[r2SCAN+rVV10//rev-vdW-DF2] CH3CH(CH3)OH* → CH3CH(CH3)O* + H* on Ru(0001) precovered with 1.3 hfac nm⁻², 1.59 nm² cell, hfac: hexafluoroacetylacetonate (remark: the same calculation in rev-vdW-DF2 missed its lab check on clean surfaces' barriers; the barrier may be too high, as the path starts above the reactants' lowest state; any barrier to entering the layer is left out): transition-state level on the energy profile, with the gas-phase reactant as zero = -0.48 eV